Simulation summary

CaZn₂SeO₆ [R-3], using the CaZn₂TeO₆ cell parameters; DFT-LDA; calculated electronic band gap 1.7 eV
Co₄ZrTaSi₄ [Cmmm], ε_biax = +0.8% in the (001) plane; DFT (PBEsol); calculated electronic band gap 0.0 eV
LuSc₂Co₃C₆ [C2]; r2SCAN meta-GGA; calculated electronic band gap 0.0 eV
La₂AsSe [P4/mmm]; HISS; calculated electronic band gap 0.0 eV
Y₃CuAl₃Ge₂ [P-62m]; DFT (PBEsol); calculated electronic band gap 0.0 eV
ordered Ba₀.₅Sr₀.₅Bi₅ [C2/m]; DFT (PBEsol); calculated electronic band gap 0.0 eV
AlN [P4₂/mnm], uniaxial [110] strain of +1.5%; SCAN; calculated electronic band gap 4.5 eV [lab value: unstrained AlN (hexagonal): band gap 6.2 eV (300 K, direct)]
ordered Al₀.₇₅In₀.₂₅Se [Pm-3m], uniaxial [110] strain of +1.6%; WC; calculated electronic band gap 0.0 eV